Computed values

Task: estimate the r²SCAN result for trigonal ScCsGeBr6 (P312) (P = 1 GPa).
Answer: cell length a 7.023 Å, unit cell dimension c 7.758 Å, density ρ 3.658 g/cc, mean nearest-neighbor separation 2.755 Å, minimum distance from Br to its nearest neighbors 2.647 Å and longest Br bond length in the first coordination shell 2.772 Å

Task: estimate the HSE result for triclinic HgAgNaGeSSe3 (P1) ((010) in-plane biaxial strain of -1%).
Answer: cell length a 5.731 Å, unit-cell parameter b 5.874 Å, unit cell dimension c 7.433 Å, density ρ 5.250 g/cc, mean nearest-neighbor separation 2.429 Å and minimum distance from S to its nearest neighbors 2.221 Å

Q: What does HSE give for rhombohedral AuK5P2 (R-3m)?
A: The cell length a is 5.634 Å, the unit cell dimension c is 26.61 Å, the density ρ is 3.094 g/cc and the mean nearest-neighbor separation is 3.013 Å.

Q: What does r²SCAN give for cubic CoIrZrMg (F-43m)?
A: The cell length a is 6.279 Å, the density ρ is 9.840 g/cc, the mean nearest-neighbor separation is 2.719 Å, the minimum distance from Zr to its nearest neighbors is 2.719 Å and the longest Zr bond length in the first coordination shell is 2.719 Å.

Task: estimate the r²SCAN result for NaZrS2 (R-3m).
Answer: cell length a 3.676 Å, unit cell dimension c 20.31 Å, density ρ 3.738 g/cc and mean nearest-neighbor separation 2.667 Å
When it is measured, a = 3.666, c = 20.35 Å (Ia (α-NaFeO2 type), X-ray powder diffraction).

Q: What does r²SCAN give for tetragonal Sn4AuNi (P4/mmm)?
A: The cell length a is 4.516 Å, the unit cell dimension c is 6.668 Å, the density ρ is 8.918 g/cc, the mean nearest-neighbor separation is 2.762 Å and the average bond length from Au to its 8 closest atoms is 2.878 Å.

Q: What does r²SCAN give for rhombohedral GaIn4AsSb4 (R3m) (P = 1.5 GPa)?
A: The cell length a is 4.471 Å, the unit cell dimension c is 54.85 Å, the density ρ is 5.725 g/cc, the mean nearest-neighbor separation is 2.700 Å, the minimum distance from As to its nearest neighbors is 2.625 Å and the longest As bond length in the first coordination shell is 2.694 Å.

Task: estimate the r²SCAN+rVV10 result for rhombohedral Sn2O3 (tin sesquioxide) (R-3).
Answer: cell length a 5.314 Å, unit cell dimension c 20.60 Å, density ρ 5.644 g/cc, mean nearest-neighbor separation 2.079 Å and average bond length from Sn to its 3 closest atoms 2.103 Å

Task: estimate the HSE result for BiAlF6 (R-3).
Answer: cell length a 5.535 Å, unit cell dimension c 14.09 Å, density ρ 4.664 g/cc, mean nearest-neighbor separation 1.868 Å, minimum distance from Bi to its nearest neighbors 2.269 Å and longest Bi bond length in the first coordination shell 2.269 Å

Task: estimate the r²SCAN result for cubic RuMn3 (Pm-3m) (remark: doubtful).
Answer: cell length a 3.563 Å

Task: estimate the r²SCAN result for trigonal TiWSi3C5 (P3m1) (uniaxial strain ε = -0.8% along [11-20]).
Answer: cell length a 3.133 Å, unit cell dimension c 13.47 Å and density ρ 5.486 g/cc

Q: What does r²SCAN+D3(BJ) give for rhombohedral Te2Se (R3m) ((0001) in-plane biaxial strain of -2%)?
A: The cell length a is 3.982 Å, the unit cell dimension c is 19.70 Å, the density ρ is 6.152 g/cc, the mean nearest-neighbor separation is 2.880 Å, the minimum distance from Te to its nearest neighbors is 2.826 Å and the longest Te bond length in the first coordination shell is 2.987 Å.